GaN(0001) with three OH and one H2O per four outermost Ga atoms, one on each
functional: r²SCAN ΔSCF on r²SCAN+rVV10 geometries
remark: its lab check passed, but had no case like this; the slab has an unscreened polarization field; the surface is metastable, as it has a lower form; its calibration, in a metal, may not carry over
Ga 2p3/2 core ionization energy at an interior site around 6 Å deep (from the vacuum level, calibrated to one experimental peak): 1122.23 eV

InGaZnO4 (amorphous, bare surface), surface Ga atom (bonded to 3 O, and to N of the adsorbate; 1.9 Å below the adsorbate-free surface's top heavy atom) beside reacted Ti(NMe2)4 (split into C6H18N3Ti (on O and Zn) and C2H6N (on Ga)), coverage 0.86 per nm²
functional: r²SCAN ΔSCF on r²SCAN+rVV10 geometries
remark: its lab check passed, but had no case like this; one small patch, and a learned potential made the glass; its calibration, in a metal, may not carry over; other products may be lower
Ga 2p3/2 binding energy (referenced to the vacuum level of the adsorbate-free surface, calibrated to one measured line): 1122.76 eV